First-principles data

According to rev-vdW-DF2, Rh(111) with adsorbed CHCHCHCO has a shortest adsorbate-to-substrate C–Rh bond distance of 2.04 Å, a shortest adsorbate-to-substrate O–Rh bond distance of 2.11 Å, a longest intra-adsorbate C-H bond length of 1.13 Å, a longest carbon-carbon bond length in the adsorbate of 1.46 Å and a C–O bond length in the adsorbate of 1.27 Å.